Calculated properties

Compound; Space group; System; Method; Adsorption energy of whole H2 in r2SCAN [eV]
tetragonal Ba3MnO5 (barium manganese oxide); I4/mcm, No. 140; (101) facet; r2SCAN; -0.15